Calculated properties

Crystal & Space group & Case & Method & Remark & Result & experiment \\
\hline
ordered Cd0.5Zn0.5GeO3 & R3, No. 146 & - & PBE & - & mean electron mass 0.21 m_e & - \\
Sr2CaHf2O7 & I4mm, No. 107 & under an applied pressure of 4.5 GPa & PBE & - & lattice constant a 4.081 Å; lattice constant c 20.46 Å; density 6.668 g/cm³; mean distance to the nearest neighbour 2.152 Å; shortest distance from Sr to its first shell of neighbours 2.299 Å; longest distance from Sr to its first shell of neighbours 2.890 Å & - \\
CuGaSiO4 & C2/m & - & LAK & - & theoretical band gap 0.34 eV & - \\
monoclinic lanthanum tantalate & - & under uniaxial strain of +1% in the [010] direction, other dimensions fixed & PBE & - & theoretical band gap 3.44 eV & - \\
Li16Ta2N8O & R-3, No. 148 & ε_biax = -0.75% in the (0001) plane & MACE-MPA-0 (machine-learned potential) & - & volume 9.8 Å³/atom & - \\
HfZr2N3 & P-3m1, No. 164 & -0.5% uniaxial strain parallel to [11-20] & PET-OMat-S (machine-learned potential) & - & energy relative to the unstrained cell 0.364 meV/atom; uniaxial stress, positive in tension -1.989 GPa & - \\
Li2AlGa2As & P3m1, No. 156 & - & PET-OMAD-S (machine-learned potential) & - & volume 17.6 Å³/atom & - \\
LaLuAl2O6 & R32 & - & PBEsol & - & theoretical band gap 4.86 eV & - \\
ordered ZnS0.5Se0.5 & R3m, No. 160 & - & revPBE & - & theoretical band gap 1.65 eV & - \\
Si4CGe3 & Amm2, No. 38 & -0.5% uniaxial strain parallel to [010] & PBEsol & - & volume 18.2 Å³/atom & - \\
MgCdZnTe3 & P3m1, No. 156 & - & PBEsol & - & mean electron mass 0.09 m_e & - \\
Ti3Mn3Sn2 & P-6m2 & +1% uniaxial strain along [0001] & SevenNet-l3i5 (machine-learned potential) & - & volume 16.1 Å³/atom & - \\
strontium titanate & Amm2, No. 38 & -0.8% uniaxial strain parallel to [100] & HSE06 & doubtful: the cell may not be fully relaxed & theoretical band gap 3.45 eV & unstrained SrTiO3 (perovskite): band gap 3.2 eV (approximate value) \\
BiSbSe2Te & R3m & +2.4% biaxial strain in the (0001) plane & LDA & - & lowest optical phonon at the zone centre (negative if imaginary) 51.32 cm⁻¹ & - \\
CaB2PtO6 & R-3, No. 148 & ε_biax = +1% in the (10-10) plane & SCAN & doubtful & hole mass (harmonic mean over directions) 2.170 m_e & - \\
Pb2FeGe2O7 & P-42_1m, No. 113 & - & PBE+U & - & net moment 0.00 μB/atom & - \\
ordered Ba0.5Sr0.5TiO3 & Fm-3m, No. 225 & +1.5% uniaxial strain parallel to [111] & HSE06 & - & theoretical band gap 3.25 eV & Ba0.5Sr0.5TiO3 (alloy, Pm-3m): optical gap 3.96 eV (film) \\
ordered Hg0.25Zn0.75Te & P3m1, No. 156 & ε_biax = +3% in the (11-20) plane & PBE & - & energy relative to the unstrained cell 12.86 meV/atom; mean in-plane stress, positive in tension 2.114 GPa & - \\
AsSb3STe2Se3 & Cm & - & PBE & doubtful: it includes the strain energy of another functional's geometry & energy of formation -0.10 eV/atom & - \\
Ti2N2O & Cmc21 & - & SevenNet-0+D3(BJ) (machine-learned potential) & - & energy of formation -1.81 eV/atom & - \\
TiZrCN & P4/mmm, No. 123 & -1.5% uniaxial strain parallel to [100] & r2SCAN & - & volume 11.3 Å³/atom & - \\
ordered Ga0.2Al0.8P & Cm, No. 8 & ε_biax = +2% in the (001) plane & PBEsol & - & longest distance from Al to its first shell of neighbours 2.397 Å; strain normal to the (001) plane -1.638 % & - \\
PdNi3Si4 & Pm, No. 6 & -1.2% uniaxial strain parallel to [001] & PBEsol & - & longest distance from Pd to its first shell of neighbours 2.730 Å; mean transverse strain 0.391 % & - \\
ordered Sn0.25Ge0.75 & P-4m2, No. 115 & ε_biax = +2% in the (100) plane & PW91 & - & density of states within about 0.2 eV of the Fermi level 0.087 states/eV per atom & - \\